Computed values

1. Nb₃Mo₅ in Im-3m, neutral Mo-on-Nb antisite (Mo_Nb), 32 atoms per supercell: r2SCAN+SOC density of states within about 0.4 eV of the Fermi level 0.538 states/eV per atom
2. FeCoNi₂Pt₄ in I4/mmm: EAM (force field) volume 12.7 Å³/atom
3. ThRu₄P₁₂ in Im-3: LMBJ calculated widest gap near the Fermi level 0.294 eV, calculated gap between filled and empty levels 0.294 eV
4. Y₅Sc₃ in P4mm, neutral interstitial Y (Yᵢ), Y-rich environment, 32 atoms per supercell: r2SCAN+rVV10+SOC (remark: doubtful: it includes the strain energy of another functional's geometry) formation energy 1.18 eV
5. (10-10)-oriented LiYCu₂P₂ surface in P-3m1, 3.4 Å slab: HISS (remark: doubtful) electron affinity 3.80 eV
6. MgSc2Zn in P4mm: PET-OMAD-S (machine-learned potential) (remark: without LO-TO splitting) highest zone-center phonon frequency 229 cm-1
7. HfCo₅ in F-43m, neutral Co-site vacancy (V_Co) (16-fold site), 24 atoms per supercell: r2SCAN meta-GGA density of states within about 0.4 eV of the Fermi level 0.938 states/eV per atom, spin polarisation near the Fermi level -61.02 %, net spin moment of the cell 28.27 μB, largest spin moment on one atom 1.859 μB
8. Ca₄RhAg₃ in R-3m, neutral Ag-site vacancy (V_Ag) (next to 3 Ag, 8 Ca and 3 Rh), 32 atoms per supercell: r2SCAN meta-GGA mean outward shift of the defect site's first shell of neighbours -0.004 Å, largest shift of a host atom 0.174 Å
9. Rh2ZnB in P21/m, neutral Zn vacancy, 32-atom cell, from the pure elements: HSE06 hybrid DFT (remark: doubtful: it includes the strain energy of another functional's geometry) formation energy 2.33 eV
10. Sr2Ir2Sn in C2/c, (010) surface, 9.1 Å film: DFT (PBEsol) work function 3.39 eV
11. Cs₂InBiI₆ in R3: DFT-LDA (remark: doubtful) mean electron effective mass 0.08 m_e
12. ScNbGe in I4/mmm, neutral Ge-on-Sc antisite (Ge_Sc), 30 atoms per supercell: HSE06 hybrid DFT density of states within about 0.4 eV of the Fermi level 0.555 states/eV per atom